triclinic GaIn6P4As3 [P1, no. 1], neutral In-on-P antisite (In_{P}) (site 3 of 4), 28-atom supercell, referenced to the pure elements by DFT (PBEsol) -> E_f 2.2 eV
triclinic Pb3S2Te [P-1, no. 2], neutral missing Te atom (V_{Te}), 24-atom supercell, referenced to the pure elements by DFT-LDA (remark: doubtful: it includes the strain energy of another functional's geometry) -> E_f 2.0 eV
tetragonal CuCoLa2C [P4/mmm, no. 123], neutral missing Co atom (V_{Co}), 30-atom supercell, referenced to the pure elements by HSE06 hybrid DFT (remark: doubtful: it includes the strain energy of another functional's geometry) -> E_f 2.7 eV
monoclinic Ge4Si3 [Cm, no. 8], neutral missing Si atom (V_{Si}) (site 4 of 6), germanium-rich, 42 atoms/cell by PET-OMAD-S (machine-learned potential) (remark: doubtful: a label or description may not fit the structure that was computed) -> E_f 2.4 eV
Ta2WN3 [P-6m2], neutral W vacancy, 24-atom cell, from the pure elements by r2SCAN meta-GGA -> E_f -0.5 eV
Cr3As [Pm-3n], neutral H interstitial, 32-atom cell, from the pure elements by DFT-LDA (remark: doubtful: it includes the strain energy of another functional's geometry) -> E_f 0.4 eV
ZrTiSb2 [P21], neutral Zr vacancy, 32-atom cell, from the pure elements by DFT (PBEsol) -> E_f 2.7 eV
cubic AlLa3O [Pm-3m, no. 221], neutral H at an interstitial site (H_{i}), 40-atom supercell, referenced to the pure elements by DFT (PBEsol) -> E_f -0.4 eV
trigonal Sn2Ga3PtCa3 [P31m, no. 157], neutral missing Sn atom (V_{Sn}), 27-atom supercell, referenced to the pure elements by DFT (PBEsol) -> E_f 1.0 eV
Ca2PtGe2 [C2/m], neutral Ge-on-Pt antisite, 30-atom cell, from the pure elements by DFT (PBEsol) -> E_f 1.4 eV
VP2O7 [P1], neutral V-on-P antisite, 40-atom cell, from the pure elements by HSE06 hybrid DFT -> E_f -0.3 eV
Ge5Si9C2 [Pm], neutral Si-on-Ge antisite (next to 2 Ge and 2 Si), 32-atom cell, from the pure elements by SOGGA11 (remark: doubtful: it includes the strain energy of another functional's geometry) -> E_f -0.1 eV